| compound | space group | case | theory | ionization energy [eV] |
|---|---|---|---|---|
| Ge4Te3Se | P2/c | (001) surface, ending in 2 Ge over Te3Se, from the bulk band edges | HSE06 | 4.31 |